DFT results

Crystal & Symmetry & Method & Remark & Cell volume per atom [Å3/atom] \\
\hline
barium lead titanium oxide BaPbTi₂O₆ & I4mm & DFT (PBE) & doubtful: it relaxed to a cell whose proportions differ from the given one's by over 8% & 14.0 \\
indium gallium aluminum arsenide InGa₃AlAs₅ & Cm & PET-OMAD-S (machine-learned potential) & - & 23.8 \\
tantalum niobium carbide TaNb₂C₃ & R32 & DFT-LDA & - & 11.2 \\
tin sulfide SnS₂ & Fd-3m & PBE+D3(BJ) & - & 23.5 \\